Calculated properties

r2SCAN gives an H atom (neighbours Ga at 1.54 Å (which has 3 O); nearest O at 2.56 and 2.64 Å) at interstitial H (charge -1; as H on metal; nearest metals Ga at 1.5 Å, Ga at 3.0 Å, Ga at 3.0 Å, Ga at 3.2 Å and Ga at 3.3 Å) in amorphous In-Ga oxide (In:Ga = 1:5) (remark: such values missed their lab check, which had only other elements; a learned potential made the glass; usually not the lowest form at this charge) a nuclear quadrupole coupling constant C_Q of ²H of 0.080 MHz and an asymmetry parameter of the nuclear quadrupole interaction of 0.02.

HSE06 on r²SCAN geometries gives an H atom (neighbours In at 1.85 Å (which has 4 O), In at 1.97 Å (3 O); nearest O at 2.43 and 2.56 Å) at an O vacancy with one H 3.1 Å away (charge -1; as H on metal; the missing O was bonded to 3 In; the metals nearest to the vacant site are In at 1.5 Å, In at 2.1 Å, In at 2.4 Å, Zn at 2.4 Å and In at 3.6 Å) in amorphous In-Zn oxide (In:Zn = 2:1) (remark: such values missed their lab check, which had only other elements; a learned potential made the glass; it may ionize in a larger cell; metals trap two of the electrons, and in HSE06 such forms are almost never as stable as charge +1; includes a lasting rearrangement of the glass) a nuclear quadrupole coupling constant C_Q of ²H of 0.054 MHz and an asymmetry parameter of the nuclear quadrupole interaction of 0.33.